Calculated properties

When the Sr3Al2Ge2(011) surface [Immm, no. 71] (top layer half a plane of Sr, then Sr and Ge) is calculated with r2SCAN meta-GGA, the outward relaxation of surface Sr atoms relative to the slab center is -0.18 Å.